Calculated properties

r²SCAN predicts that cubic Hf2Co3IrIn2 [Pn-3m] has a shear modulus of 84 GPa and a Young's modulus of 214 GPa. r²SCAN gives orthorhombic Na2ZnSn [Cmcm] a density of 3.62 g/cm³, an energy above competing phases of 24 meV/atom, a cohesive energy of 1.93 eV/atom and a states at Fermi level of 0.09 per eV per atom. r²SCAN predicts that monoclinic LaNbO [P21/m] has a volume of 17.7 Å³ per atom. r²SCAN predicts that CaRu2Si [Pnma] has a calculated band gap of 0.00 eV. r²SCAN predicts that monoclinic Mg2Al2O5 [C2/m] has a formation energy of -3.15 eV per atom. r²SCAN predicts that monoclinic BaSn2AsN [C2/c] has a volume of 27.7 Å³ per atom. r²SCAN gives monoclinic CaBi2TeSe3 [C2/m] a density of 6.17 g/cm³, an energy above competing phases of 42 meV/atom and a cohesive energy of 3.25 eV/atom. r²SCAN predicts that tetragonal Li3Be2(PO4)F4 [I-4] (spin-unpolarized) has a formation energy of -3.00 eV per atom. r²SCAN+rVV10 predicts that triclinic Zn2SnO3(CO3) [P-1] has a density of 5.08 g/cm³, an energy above competing phases of 118 meV/atom and a cohesive energy of 4.78 eV/atom. r²SCAN+U, by a search for non-collinear orders predicts that MnO [Pca21] has a net moment with spins free to turn of 0.00 μB per formula unit. G₀W₀@r²SCAN gives TlBaF5 [Pbcm] a calculated excess of the least direct gap over the band gap by G0W0, before the exciton of 0.06 eV. r²SCAN gives Fe5Co3Ni2 [P2/m] a largest atomic moment of 3.10 μB, a magnetisation of 2.25 T, a size of the spin polarisation at Fermi level of 40 % and a lead of parallel spins over the best other order of 41 meV per magnetic atom. r²SCAN predicts that tetragonal Sc3TiO2N2 [P4/mmm] has a bulk modulus of 211 GPa. r²SCAN gives tetragonal Mn3CuPo4 [I-42m] a density of 6.74 g/cm³, an energy above competing phases of 130 meV/atom, a cohesive energy of 2.94 eV/atom and a states at Fermi level of 0.31 per eV per atom. r²SCAN predicts that monoclinic Fe3CoB3 [C2/m] has a largest atomic moment of 2.41 μB, a magnetisation of 1.50 T, a size of the spin polarisation at Fermi level of 47 % and a lead of parallel spins over the best other order of 34 meV per magnetic atom. r²SCAN predicts that Sm2YCuO5 [P21/m] (remark: 4f levels left out) has a calculated band gap of 3.00 eV. r²SCAN+U gives trigonal La3Cu2GaO9 [P-3c1] a net magnetic moment of 0.00 μB per atom. r²SCAN gives trigonal Fe3Ru3Ag [P3m1] a net magnetic moment of 0.00 μB per atom. r²SCAN gives hexagonal Fe6Ir2GaGe3 [P-6m2] a largest atomic moment of 2.89 μB, a magnetisation of 1.15 T and a size of the spin polarisation at Fermi level of 38 %. r²SCAN gives a (105)-oriented surface of tetragonal Mn5GeB2 [I4/mcm] a surface energy of 1.88 J/m². r²SCAN+U+rVV10 predicts that monoclinic CoSnNbO6 [P2] has a largest atomic moment of 3.02 μB, a magnetisation of 0.00 T and a lead of parallel spins over the best other order of -15 meV per magnetic atom. PBEsol+DMFT at 600 K with a fixed double counting predicts that monoclinic LiFe2Pd3Al6 [C2/m] has a magnetic ions' share of the states at the poorer edge of the gap by DMFT, taken as 0 if there is no gap or a wide band sets it of 0.00 %. derived from r²SCAN and from the RPA on formation and cohesion (on r²SCAN's orbitals) gives tetragonal IrB [I41md] a disagreement between the RPA's formation energy and the functional's of 0.05 eV per atom. r²SCAN gives Ge3SiTe5 [P-3] a volume of 29.8 Å³ per atom. r²SCAN gives the (107) surface of Fe4NiPt2 [I4/mmm] a surface energy of 1.88 J/m². r²SCAN gives triclinic Sr3ZrO5 [P-1] a density of 4.98 g/cm³, an energy above competing phases of 47 meV/atom and a cohesive energy of 6.08 eV/atom. r²SCAN gives monoclinic BaYCuO3 [C2/m] a volume of 17.5 Å³ per atom. r²SCAN predicts that tetragonal Ca8La4Ni3Ti6N18 [I4/mmm] has a calculated band gap of 0.00 eV. r²SCAN predicts that hexagonal NiPd3 [P63/mmc] has a bulk modulus of 176 GPa. r²SCAN+rVV10 predicts that trigonal Ti3AlP4 [P3m1] has a density of 3.67 g/cm³, an energy above competing phases of 197 meV/atom, a cohesive energy of 5.07 eV/atom and a states at Fermi level of 0.55 per eV per atom. r²SCAN+rVV10 gives monoclinic ScIrS3 [P2/c] a formation energy of -1.24 eV per atom. r²SCAN predicts that tetragonal MgMnRhSn [I-4m2] has a volume of 16.6 Å³ per atom.